Calculations on intermetallic Ti3RhIr2 (space group Cmmm) with r²SCAN yield a real permittivity ε′ at 633 nm of 11 and an imaginary part of the relative permittivity at 633 nm of 27.
Calculations on RbCuPaTe4 (space group P21/m) with r2SCAN+rVV10 yield an average volume per atom of 31.5 A^3/atom.
Calculations on TaNb4S8 (space group P63/mmc) with r²SCAN yield a total DOS at the Fermi energy calculated with SOC of 0.25 per eV per atom and an E_coh (SOC) of 5.63 eV atom⁻¹.
Calculations on intermetallic Ba2Sr5Zn (space group Pbam) with r²SCAN yield a calculated density of 3.13 g/cm^3.